DFT-HSE06 predicts that Ba7Cl4CoO21V6 in Cmcm has a theoretical bandgap energy of 3.94 eV.
DFT-HSE06 predicts that AgHgPS3 in Cc has a theoretical bandgap energy of 2.00 eV.
DFT-HSE06 predicts that BaLi2MgO8P2 in P-3 has a theoretical bandgap energy of 7.88 eV.
DFT-r2SCAN predicts that Ta3W in Immm has a theoretical bandgap energy of 0.00 eV.
DFT-HSE06 predicts that IrPdTe3 in Cmc21 has a theoretical bandgap energy of 0.00 eV.
DFT-HSE06 gives Ba7SbSe5 in Cmcm a theoretical bandgap energy of 0.09 eV.
DFT-HSE06 predicts that UAmO4 in R-3m has a theoretical bandgap energy of 1.98 eV.
DFT-HSE06 gives N12P6TeZn4 in I-43m a theoretical bandgap energy of 5.80 eV.